Simulation summary

With HSE06 hybrid DFT, we obtain for NaLuTe2 (R-3m) a calculated direct band gap of 3.22 eV and a calculated SOC-corrected band gap of 1.54 eV.
With HSE06 hybrid DFT, we obtain for monoclinic Li8Ba3Ca3Si4N12 (P2, #3) a calculated direct band gap of 3.12 eV.